DFT results

Compound & System & Method & Remark & Average Ga 2p binding energy shift of 16 sites with respect to the Ga average in the defect-free film [eV] & ΔBE(Ga 2p) relative to the Ga mean in the defect-free film (min of 16 sites) [eV] & Highest Ga 2p core-level shift among 16 sites, relative to the mean Ga 2p binding energy of the defect-free film [eV] & Site-to-site variation (1σ) in the Ga 2p core-level shift across 16 sites [eV] & ΔE$_{B}$(Ga 2p) relative to the Ga average in the defect-free film (mean of the 13 sites coordinated to 4 O) [eV] & ΔE$_{B}$(Ga 2p) relative to the Ga average in the defect-free film (mean of the 3 sites coordinated to 5 O) [eV] \\
\hline
low-density non-crystalline InGaZnO$_{4}$ (mass density 5.53 g/cm³) & random atom, defect-free & LAK ΔSCF on r²SCAN geometries & not checked against measurements; a learned potential made the glass & 0.01 & -0.71 & 0.52 & 0.31 & 0.00 & 0.05 \\